First-principles data

crystal; space group; case; functional; remark; result; experiment
AlCoRuHf; F-43m; -; PBEsol; -; "ν_H 0.274; longitudinal wave velocity of the polycrystalline aggregate 5.693 km s⁻¹; polycrystalline transverse sound velocity 3.174 km s⁻¹; θ_D from the mean sound velocity 436.2 K"; -
Al4GaN5; I4/m; +1.5% uniaxial deformation along [001]; PET-OMAD-S (machine-learned potential); -; volume per atom 8.6 Å^3/atom; -
Rb2TlInO4; P2/m; -2% biaxial strain in the (010) plane; r2SCAN; -; static ε_r 11.5; -
Al5P3Sb2; R3m; ε_biax = -1.5% in the (10-10) plane; PET-OMat-S (machine-learned potential); -; volume per atom 23.8 Å^3/atom; -
CuRuTi2; Fm-3m; -; r2SCAN; -; formation energy from the elements -0.41 eV per atom; -
Cr3Si; Pm-3n; -; SevenNet-0 (machine-learned potential); without LO-TO splitting; top zone-centre optical mode 301 cm^-1; -
PbMg2SiAs4; I-4; -; LDA; -; volume per atom 25.3 Å^3/atom; -
Y3MgC; Pm-3m; -; LDA; -; bulk elastic modulus 74 GPa; -
In3GaAs4; P-3m1; +3% shear, axes [1-100] and [0001]; HSE06; -; "total energy per atom referenced to zero strain 1.229 meV/atom; shear stress 0.540 GPa"; -
LuLaSbTe; R3m; -; r2SCAN; -; "phonon contribution to the basal-plane electrical resistivity at 300 K 22.97 uOhm cm; c-axis ρ_e-ph at 300 K 21.39 uOhm cm; electron-phonon interaction constant lambda 0.261; mean free path l_e of conduction electrons at 300 K 9.428 nm"; -
Bi2Se3; P21/m; -4.5% biaxial strain in the (100) plane; HSE06; -; "computed E_g^dir 1.653 eV; total energy per atom referenced to zero strain 23.16 meV/atom; mean in-plane stress (negative in compression) -2.380 GPa"; unstrained Bi2Se3 (tetradymite, R-3m): band gap 0.27 eV (298 K)
Ga2VTi3N2; P3m1; -; RPA@r2SCAN; -; formation energy from the elements -1.11 eV per atom; -